## NbCo2Sb in Fm-3m
PBEsol results
total magnetic moment per atom: 0.1 μB/atom

## Ti3Pb in Pm-3m, No. 221
PBEsol+DMFT results
calculated band-gap energy: 0.0 eV

## ZrW2O8 in P-3m1, No. 164
LDA results
remark: doubtful: it includes the strain energy of another functional's geometry
enthalpy of formation: -2.8 eV per atom

## Ag2CdGeSSe3 in Aem2
HSE06 results
calculated band-gap energy: 1.0 eV

## CaZnO2 in Pmmn, No. 59
rigid-ion Morse (force field) results
softest optical mode frequency at q = 0 (negative if unstable): -143.1 cm-1

## Sr2FeZnO6 in Fm-3m, at 9 GPa
PBEsol+DMFT results
largest screened d-shell local moment in the paramagnetic phase: 2.848 μB
largest instantaneous d-shell magnetic moment: 3.120 μB

## Ge4SSe2Te in P2/m, No. 10, under 6 GPa pressure
LDA results
calculated band-gap energy: 0.0 eV

## RaAgSF in P4/nmm, No. 129
WC results
average electron effective mass: 0.25 m0

## NaBaHgBi in F-43m, No. 216
HSE06 results
remark: doubtful
hole effective mass (harmonic mean over directions): 0.217 m0

## WIr2 in C2/m, No. 12, keeping the WCo2 lattice
r2SCAN results
average nearest-neighbor distance: 2.532 Å
mean distance d_avg of the 12 nearest atoms from the Ir site: 2.560 Å

## BaGeO3 in R-3m, on the lattice of BaSiO3
HSE06 results
bulk modulus K: 200 GPa

## CoPtTi2Si4 in Pm, No. 6, keeping the CoPtNi2Si4 lattice
r2SCAN+rVV10 results
electronic density of states near the Fermi level (within about 0.2 eV): 0.551 states/eV per atom